DFT results

| Compound | Space group | System | Functional | Remark | Result | measured |
|---|---|---|---|---|---|---|
| Al2PAs | P3m1 | neutral As vacancy defect (VAs), relative to the pure elements, supercell of 36 atoms | revPBE+D3 | doubtful: it includes the strain energy of another functional's geometry | ΔEf 4.29 eV | - |
| MoSiC2 | R3m | (11-20) surface, 6.2 Å film | DFT (PBE) | - | density of states within about 0.2 eV of the Fermi energy 0.345 states/eV per atom | - |
| (010)-oriented GaNbO4 surface | Cmmm | 13.4 Å thick film | DFT (PBEsol) | - | conduction band minimum below the vacuum level 5.35 eV | - |
| LiTaO3 | P4/mbm | - | DFT (LDA) | - | ρ 7.079 g/cc; average nearest-neighbor distance 2.037 Å; cell parameter a 5.329 Å; c 3.897 Å; mean nearest-neighbour (NN) distance of lithium for a coordination number of 8 2.507 Å | LiTaO3 (3m, R3c): density 7.45 g/cm³ (single crystal) |
| TaNb3V2C6 | C2/m | neutral V-on-Nb antisite (site 1 of 2), 36-atom cell, from the pure elements | PET-OMAD-S (machine-learned potential) | - | ΔEf 0.30 eV | - |
| TiSSe | P-3m1 | - | PBE+D3(BJ) | - | electronic DOS g(EF) 0.287 states/eV per atom | - |
| Y2Si2O7 | - | slab cut parallel to the (110) plane, thickness of about 11 Å, with substitution of the outermost O by S | HSE06@PBE | - | calculated Eg 5.42 eV | - |
| Be5CdO6 | Cm | neutral Be vacancy defect (VBe) (site 1 of 5), 36 atoms/cell | DFT (LDA) | - | M_tot per cell 2 μ_B; maximum site-projected spin moment 0.266 μ_B | - |
| TiNbCo4 | F-43m | neutral antisite Co on the Nb sublattice (CoNb), 24 atoms/cell | DFT (PBEsol) | - | mean outward relaxation of the nearest neighbours around the defect -0.053 Å; largest atomic shift in the host crystal 0.227 Å | - |
| maslovite (PtBiTe) | - | - | DFT (PBE) | - | density of states within about 0.4 eV of the Fermi energy 0.462 states/eV per atom | - |
| half-Heusler HfNiSi | - | - | PET-OMat-S (machine-learned potential) | - | Voigt–Reuss–Hill shear modulus 94.28 GPa; VRH Young's modulus 236.3 GPa; single-crystal elastic constant C11 293.8 GPa; single-crystal elastic constant C12 92.59 GPa; single-crystal elastic constant C44 90.29 GPa; Poisson's ratio from the Hill-averaged bulk and shear moduli 0.253 | - |
| TiNi | P4/mmm | - | revTPSS | - | product of resistivity and electron mean free path along the c direction 5.183 10⁻¹⁶ Ω m² | - |